First-principles data

1. gas-phase reaction Ru(EtCp)(dmpd) → Ru(dmpd) + EtCp, dmpd: 2,4-dimethylpentadienyl: a collision-limit estimate on r2SCAN-D4//PBE0-D3(BJ) (remark: not checked against measurements) log10 of an upper bound on the high-pressure rate constant in s⁻¹ (200 °C) -33.4, log10 of an upper bound on the high-pressure rate constant in s⁻¹ (300 °C) -23.7, log10 of an upper bound on the high-pressure rate constant in s⁻¹ (400 °C) -16.9
2. gas-phase dissociative electron attachment e⁻ + Hf(OMe)4(NHMe2) → Hf(OMe)3(NHMe2) + OCH3⁻: PBE0-D3(BJ)//ωB97X-D3(BJ) (remark: not checked against measurements) thermochemical threshold energy at 0 K 3.52 eV
3. amorphous MoO₃ with 4.1 OH/nm² (model of the native oxide on Mo), inhibitor layer of ethanol (bound by EtOH + OH* → C2H5O* + H2O), slab cell with a surface area of 1.46 nm²: ωB97M-V//r2SCAN+rVV10 (remark: r2SCAN+rVV10 missed its lab check on layers' densities and losses; one patch of a glass that a learned potential made) saturation coverage (until sites run out or further molecules gain over 0.6 eV less than the first) 3.4 molecules per nm²
4. 2H-MoS₂ [P6₃/mmc], Mo-site Er: DD-RSH-CAM (remark: the carriers may be the host's own; this method missed its lab check; 4f levels left out) transition level above valence band (-1/-2) 0.86 eV, transition level below conduction band (-1/-2) 0.60 eV
5. InGaZnO₄ in the amorphous phase, O atom (bonded to 1 In, 1 Ga and 2 Zn; 3.14 Å from the defect) at an O vacancy (charge +2; the missing O was bonded to 1 In and 3 Zn; nearest metals Zn at 2.0 Å, Zn at 2.1 Å, In at 2.3 Å, Zn at 2.6 Å and In at 3.2 Å): r²SCAN (remark: such values missed their lab check; a learned potential made the glass) quadrupole coupling C_Q of ¹⁷O -2.22 MHz, field-gradient asymmetry η 0.39
6. dissociative electron attachment to gas-phase FeO(OH) forming OH⁻ and FeO: PBE0-D3(BJ)//ωB97X-D3(BJ) (remark: not checked against measurements; a ground state's spin is unsure) thermochemical threshold energy at 0 K 2.18 eV
7. a-SiO₂ terminated by OH at an areal density of 4.1 nm⁻², band of the umbrella of CH3 bonded to C (one mode per cell) at the reacting site after the step O-H* + Si(nPr)Cl3 → O-Si(nPr)Cl2* + HCl, A_cell = 1.5 nm²: r2SCAN+rVV10 (remark: such values missed their lab check in r2SCAN+rVV10; one small patch, and a learned potential made the glass; the product may have lower forms) harmonic wavenumber 1396 cm-1
8. elementary step *CH₃CH₂CH₃ → *CH₃CH₂CH₂ + *H on tetragonal-phase MoSi₂(110) with mixed Mo/Si termination: harmonic transition-state theory on RPBE//rev-vdW-DF2 log10 of the backward rate constant in s⁻¹ (300 °C, per site at unit coverages) 8.5, log10 of the reaction probability per collision from the gas (300 °C) -14.5
9. a-In–Ga–Zn–O with cation ratio In:Ga:Zn = 3:2:1, O atom (bonded to 2 In and 1 Ga; 2.65 Å from the defect) at interstitial H (charge +1; as a hydroxyl; nearest metals In at 2.4 Å, In at 2.6 Å, Ga at 2.6 Å, Ga at 2.6 Å and Zn at 2.7 Å): HSE06 on r2SCAN geometries (remark: such values missed their lab check; a learned potential made the glass) quadrupole coupling C_Q of ¹⁷O 5.71 MHz
10. YF3(010), reaction YCl* + 2 F* → Y vacancy + YF2Cl(g) at a top Y atom (originally bonded to 8 F), 1.66 nm² cell: rev-vdW-DF2//r2SCAN+rVV10 (remark: not checked against measurements) desorption energy of the etch product 5.51 eV
11. the Σ3 (22-1)/(001)[1-10] asymmetric tilt grain boundary in rock-salt HfN: PBEsol (remark: not checked against measurements; a lower structure may exist) grain boundary energy 1.753 J/m²
12. the reaction Mo(NH)I2* → MoI2* + NH* on Mo/N-terminated β-Mo2N(001): rev-vdW-DF2 Mo-N distance in the transition state (breaking bond) 2.81 Å, magnitude of the transition state's imaginary frequency (rigid slab) 91 cm-1, net Bader charge on the adsorbate in the transition state -1.04 e, zero-point correction to the forward barrier -0.02 eV
13. the reaction MoO2I2* + H* → MoO2I* + HI* on Mo(110): optB88-vdW//rev-vdW-DF2 (remark: this method puts whole depositions too far uphill; a bond is so stretched that an adsorbate may be little more than its pieces) reaction energy (each species adsorbed separately) 2.06 eV
14. short-circuited TiN(111)/Pca2_1-Hf₀.₅Zr₀.₅O₂(001)/TiN(111) heterostructure with each electrode terminated by its Ti plane, 8 cation planes thick, ordered alloy, rock-salt TiN strained to fit the film, abrupt single-domain model, polarization counted from cubic fluorite, with 1 O added for each outermost cation at its top interface, polarized toward the top interface: TASK on r2SCAN+rVV10 geometries (remark: the same calculation in HSE06 missed its lab check; a band edge is near the Fermi level in r2SCAN+rVV10, so carriers may spill into the film) electron barrier (interface that the polarization points away from) 1.09 eV, electron barrier (interface that the polarization points toward) 0.35 eV, hole barrier (interface that the polarization points away from) 4.25 eV, hole barrier (interface that the polarization points toward) 4.99 eV
15. ε1-Cu₃Ge [Pmmn], relaxed using the r2SCAN functional, a the shortest axis and b the longest: PBEsol + Boltzmann transport with a constant mean free path (remark: the same calculation in r2SCAN missed its lab check) apparent carrier density from the size of the mean Hall coefficient at 295 K 4.85 ×10²² cm⁻³, Hall mobility at 295 K per nm of mean free path 1.34 cm²/(V s)
16. TiN(111) with a full monolayer of O at the next-layer N lattice sites and 1/3 ML H bonded to O, reaction O-H* + Ru(EtCp)2 → O-Ru(EtCp)* + EtCpH (Ru(EtCp)2 = bis(ethylcyclopentadienyl)ruthenium) at a full inhibitor layer of trimethoxy(propyl)silane (bound by Si(nPr)(OMe)3 + H* → SiC5H13O2* + CH4O; 1.8 per nm²), slab cell with a surface area of 1.62 nm²: r2SCAN+rVV10 (remark: an unconfirmed saddle) reacting H-C distance at the transition state 1.13 Å, reacting Ru-O distance at the transition state 3.84 Å, reacting O-H distance at the transition state 2.88 Å, reacting Ru-C distance at the transition state (shortest of 5) 2.11 Å, reacting Ru-C distance at the transition state (longest of 5) 3.01 Å